{"formula": "Y3Rh2NiIn3", "sg": "P-62m", "xc": "DFT-PBEsol", "formation energy from the elements [eV/atom]": -0.7}
{"formula": "In2AlGa2As4Bi", "sg": "C2221", "xc": "DFT (r2SCAN)", "mixing energy relative to In2Al3As4Bi and In2Ga3As4Bi in the I-4m2 structure [meV atom⁻¹]": 8.737}
{"formula": "AuIrTi4", "sg": "No. 123", "case": "(110) face, 4.3 Å thick film", "xc": "mTASK", "work function φ [eV]": 3.4}
{"formula": "MoWV2Te8", "sg": "No. 156", "case": "point defect Vac_V (q = 0) (site 1 of 2), 48-atom host supercell", "xc": "PBEsol+DMFT", "max. long-lived d moment (PM state) [μ_B]": 0.800, "maximum instantaneous local moment of a d shell [μ_B]": 2.021}
{"formula": "Sn2VS5Se", "sg": "No. 8", "case": "atomically thin sheet, 2-layer slab", "xc": "MGGAC", "remark": "doubtful", "IP [eV]": 6.6}
{"formula": "strontia", "sg": "No. 194", "case": "(10-11) face, 9.0 Å thick film", "xc": "DFT (r2SCAN)", "E_surf [J/m^2]": 1.1}
{"formula": "Al6N3P2As", "sg": "No. 6", "case": "point defect Sn_As, site fraction 1/4", "xc": "hybrid DFT (HSE06)", "calculated max. energy gap near EF [eV]": 0.427, "calculated occupied-unoccupied gap [eV]": 0.000}
{"formula": "CaRuZn", "sg": "C2/m", "case": "Hf substituting for Ca, 1 in 12", "xc": "DFT (r2SCAN)", "DOS within ~0.4 eV of EF [states/eV per atom]": 0.622}
{"formula": "SnPd4Ba2Sb3", "sg": "No. 21", "xc": "BEEF-vdW", "DOS within ~0.4 eV of EF [states/eV per atom]": 0.531}
{"formula": "Mo2V", "sg": "No. 139", "case": "(001) face, 18.4 Å thick film", "xc": "DFT (LDA)", "remark": "doubtful: it includes the strain energy of another functional's geometry", "E_surf [J/m^2]": 4.1}
{"formula": "Mo3NbS7Se", "sg": "No. 8", "case": "point defect V_Mo (q = 0) (next to 6 S), 24-atom simulation cell, with respect to the elemental phases", "xc": "MACE-MPA-0 (machine-learned potential)", "remark": "doubtful: it includes the strain energy of another functional's geometry", "defect formation enthalpy ΔHf [eV]": 4.8}
{"formula": "Sc2PAs", "sg": "R-3m", "xc": "r2SCAN+D3(BJ)+SOC", "remark": "doubtful: it includes the strain energy of another functional's geometry", "formation energy from the elements [eV/atom]": -1.7}
{"formula": "LiYPo2", "sg": "R-3m", "case": "neutral Li vacancy, 28-atom cell, from the pure elements", "xc": "DFT-PBEsol", "remark": "doubtful", "defect formation enthalpy ΔHf [eV]": 1.6}
{"formula": "NbTa7N8", "sg": "No. 5", "xc": "revPBE0+SOC", "remark": "doubtful", "calculated max. energy gap near EF [eV]": 0.451, "calculated occupied-unoccupied gap [eV]": 0.451}
{"formula": "V2HfO6", "sg": "No. 12", "xc": "hybrid DFT (HSE06)", "total magnetic moment per atom [μB per atom]": 0.2}
{"formula": "Ga2CrSb2", "sg": "No. 72", "case": "(010) face, 17.5 Å thick film", "xc": "TASK", "remark": "doubtful", "work function φ [eV]": 4.4}
{"formula": "SnZrS2Se2", "sg": "No. 12", "case": "point defect Sb_Sn, site fraction 1/6", "xc": "rVV10", "substitution energy E_sub [eV]": 0.3}
{"formula": "Ni4HfMg3", "sg": "No. 123", "xc": "DFT-PBEsol", "frequency of the lowest Γ-point optical mode (negative values denote imaginary frequencies) [1/cm]": 71.67}
{"formula": "Cu2AgAu2Pd2", "sg": "No. 12", "case": "(001) face, 11.8 Å thick film", "xc": "HSEsol", "remark": "doubtful: it includes the strain energy of another functional's geometry", "E_surf [J/m^2]": 1.5}
{"formula": "RhPdCuIn", "sg": "F-43m", "case": "neutral Rh-on-Cu antisite, 32-atom cell", "xc": "hybrid DFT (HSE06)", "DOS within ~0.4 eV of EF [states/eV per atom]": 0.278}
{"formula": "Sr3Na3AsSb2", "sg": "No. 189", "xc": "hybrid DFT (HSE06)", "calculated density [g cm⁻³]": 3.935, "mean nearest-neighbour distance [Å]": 3.160, "cell parameter a [Å]": 8.144, "lattice parameter c [Å]": 4.777, "average distance d_avg from Sr to the 11 nearest atoms [Å]": 3.595}
{"formula": "Pb3SSeTe", "sg": "No. 11", "case": "(010) face, 8.7 Å thick film", "xc": "WC", "IP [eV]": 4.7}
{"formula": "In2AgPSe2", "sg": "No. 119", "case": "(100) face, 6.3 Å thick film", "xc": "DFT (r2SCAN)", "work function φ [eV]": 4.6}
{"formula": "L12 NbRu3", "sg": "Pm-3m", "case": "Hf substituting for Ru, 1 in 24", "xc": "DFT (r2SCAN)", "DOS within ~0.4 eV of EF [states/eV per atom]": 1.019}